Calculated properties

Q: What does HSE give for Ba4GeSe2 (I-42d)?
A: The calculated band gap is 1.07 eV.

Q: What does r²SCAN give for Y2ScTiGe2 (P42/mmc)?
A: The calculated band gap is 0.00 eV.

Q: What does HSE give for K5Ti4O6F9 (P-3m1)?
A: The calculated band gap is 4.44 eV.

Q: What does HSE give for Ga2Al2Ge4TeSe3 (R3m)?
A: The calculated band gap is 1.18 eV.